Simulation summary

At the TASK level, an As vacancy near the pseudomorphic In₀.₅Al₀.₅As/In₀.₅Ga₀.₅As(001) interface (8.1 Å into the In0.5Al0.5As from interface 2, at a site bonded to 2 Al + 2 In) (remark: one site in one model; one charge is only metastable; includes a wider rearrangement of the stack; the same calculation in HSE06 missed its lab check) shows a thermodynamic charge transition level ε(-1/-2) referenced to the In₀.₅Ga₀.₅As valence band maximum of 1.39 eV.
According to DFT (r2SCAN), an ordinary As-As bond with an additional sulfur atom close to the interface between an Al₂O₃ overlayer and As-terminated In₀.₅Ga₀.₅As(001) (1.2 Å into the In0.5Ga0.5As from interface 1, the upper As-terminated (001) face of In0.5Ga0.5As against Al2O3) (remark: one site in one model; one charge is only metastable; the same calculation in HSE06 missed its lab check) has a thermodynamic charge transition level ε(-1/-2) referenced to the In₀.₅Ga₀.₅As valence band maximum of 0.48 eV.
At the HISS level, near-interface P vacancy in a pseudomorphic In₀.₅Ga₀.₅As/InP(001) heterostructure (2.3 Å into the InP from interface 1, at a site bonded to 4 In) (remark: one site in one model; a metastable level in HSE06; the same calculation in HSE06 missed its lab check) shows a thermodynamic charge transition level ε(+3/+2) referenced to the In₀.₅Ga₀.₅As valence band maximum of 0.14 eV and a thermodynamic charge transition level ε(0/-1) referenced to the In₀.₅Ga₀.₅As valence band maximum of 0.76 eV.